* initially clean monoclinic WO3(001) with 1.8 O atoms per nm² replaced by S, lateral cell area of 1.08 nm²: rev-vdW-DF2//r2SCAN+rVV10 vacuum level shift relative to the unmodified surface, referenced to the electrostatic potential deep in the slab -0.45 eV
* Ge(100)-p(2×2) + 0.8 HCl/nm², adsorbed on the bare buckled-dimer surface, lateral cell area of 1.28 nm²: r2SCAN+rVV10 (remark: this method missed its lab check on level shifts) vacuum level shift relative to the unmodified surface, referenced to the electrostatic potential deep in the slab 0.25 eV
* Br-substituted rutile GeO2(110) (initially bare, 2.8 O/nm² replaced, 2 Br per O), lateral cell area of 1.07 nm²: RPBE//r2SCAN+rVV10 (remark: sensitive to the slab's thickness) vacuum level shift relative to the unmodified surface, referenced to the electrostatic potential deep in the slab -0.17 eV
* H/Si0.5Ge0.5(100)-p(2×2) (buckled dimers) at 13.1 H nm⁻², from the clean surface, lateral cell area of 1.23 nm²: rev-vdW-DF2//r2SCAN+rVV10 (remark: a rebuilt layer, which a real surface needn't reach; one random arrangement of the alloy; r2SCAN+rVV10 missed its lab check on level shifts) vacuum level shift relative to the unmodified surface, referenced to the electrostatic potential deep in the slab -0.19 eV
* GaN(10-10) carrying 6.1 × 10¹⁴ HF cm⁻² on a termination of one OH per top Ga and one H per top N, lateral cell area of 0.99 nm²: r2SCAN+rVV10 (remark: a rebuilt layer, which a real surface needn't reach) vacuum level shift relative to the unmodified surface, referenced to the electrostatic potential deep in the slab -0.55 eV
* diamond(111), with one H on each top C atom, after adsorbing 1.1 HF per nm², lateral cell area of 0.88 nm²: r2SCAN+rVV10 (remark: a rebuilt layer, which a real surface needn't reach; this coverage is unstable against its neighbours, or a lower structure was missed; this method missed its lab check on level shifts) vacuum level shift relative to the unmodified surface, referenced to the electrostatic potential deep in the slab 0.40 eV
* fluorinated anatase TiO2(101), with 5.2 terminal F and 5.2 bridging F per nm², after adsorbing 3.4 HF per nm², lateral cell area of 1.16 nm²: RPBE//r2SCAN+rVV10 (remark: a rebuilt layer, which a real surface needn't reach) vacuum level shift relative to the unmodified surface, referenced to the electrostatic potential deep in the slab -0.16 eV
* initially bare InP(110), after adsorbing 12.2 Br per nm², 1.47 nm² cell: r2SCAN+rVV10 (remark: a rebuilt layer, which a real surface needn't reach; this method missed its lab check on level shifts) vacuum level shift relative to the unmodified surface, referenced to the electrostatic potential deep in the slab 1.02 eV